crystal; method; remark; segregation energy relative to the most stable site in bulk W (negative = favourable) [eV]
F diffusion along the Σ5 (310)[001] symmetric tilt grain boundary in bcc W; DFT (r2SCAN); this method missed its lab check; -2.91